Simulation summary

Compound & Space group & Functional & Result \\
\hline
FeRu4Ga3 & P4/mmm & DFT-r2SCAN & gallium 4p occupation number per atom 2.1; centroid of the occupied Ga 4p PDOS (E$_F$ = 0) -4.01 eV \\
Cu$_3$Pt$_3$Te$_8$ & #166 & r2SCAN+rVV10 & copper 3d occupation number per atom 9.7; centroid of the occupied Cu 3d PDOS (E$_F$ = 0) -3.04 eV; platinum 5d occupation number per atom 8.8; centroid of the occupied Pt 5d PDOS (E$_F$ = 0) -4.31 eV; tellurium 5s occupation number per atom 1.8; centroid of the occupied Te 5s PDOS (E$_F$ = 0) -11.98 eV \\
BaIrCu$_2$ & #166 & DFT-r2SCAN & barium 5p occupation number per atom 6.0; centroid of the occupied Ba 5p PDOS (E$_F$ = 0) -13.86 eV; iridium 5d occupation number per atom 8.5; centroid of the occupied Ir 5d PDOS (E$_F$ = 0) -2.16 eV; copper 3d occupation number per atom 9.7; centroid of the occupied Cu 3d PDOS (E$_F$ = 0) -3.13 eV \\
LiTl2PaTe4 & P2/m & r2SCAN+rVV10 & thallium 6s occupation number per atom 1.9; thallium 6s band centre (filled states only, valence band top at zero) -4.88 eV; thallium 6p occupation number per atom 1.1; protactinium 6d occupation number per atom 2.9; protactinium 5f occupation number per atom 1.7; protactinium 5f band centre (filled states only, valence band top at zero) -1.22 eV \\